Computed values

Task: estimate the r2SCAN result for AgGaSe2 in #84 (remark: doubtful: two programs disagree under PBEsol).
Answer: mean distance from the Ag site to its 2 nearest neighbours 2.493 Å

Task: estimate the PET-OMat-S (machine-learned potential) result for CrO2Sn in #194 (ε_biax = +0.75% in the (11-20) plane) (remark: without LO-TO splitting).
Answer: highest zone-center phonon 558 cm-1

Q: What does PBEsol give for CsKGaCl5 in Imm2?
A: The electron effective mass is 0.62 m_e.

Q: What does PBEsol give for InAl3As4 in P3m1?
A: The lowest optical phonon at the zone centre (negative if imaginary) is 41.93 cm⁻¹, the mean lattice thermal conductivity at 300 K is 19.89 W/(m K), the lattice thermal conductivity across the c axis at 300 K is 24.24 W/(m K), the lattice thermal conductivity along the c axis at 300 K is 11.19 W/(m K) and the mean lattice thermal conductivity at 300 K with a single isotope of each element is 19.90 W/(m K).

Task: estimate the r2SCAN result for Al2BaSe4 in #40.
Answer: hole mass (harmonic mean over directions) 0.655 m_e

Q: What does HSE06 give for AlAsGaSb in #25?
A: The theoretical band gap is 0.83 eV.

Task: estimate the PET-OMAD-S (machine-learned potential) result for MoTaTiW in #216.
Answer: shear modulus (Hill average) 38.21 GPa, Young's modulus (Hill average) 107.6 GPa, elastic constant C11 259.0 GPa, elastic constant C12 163.9 GPa, elastic constant C44 33.00 GPa and Poisson's ratio (Hill average) 0.408

Task: estimate the r2SCAN result for Ag2NiO4Pd in #10 (ε_biax = -1% in the (001) plane) (remark: doubtful: the gap is so narrow that the bands may be crossed or inverted).
Answer: theoretical smallest direct gap 0.469 eV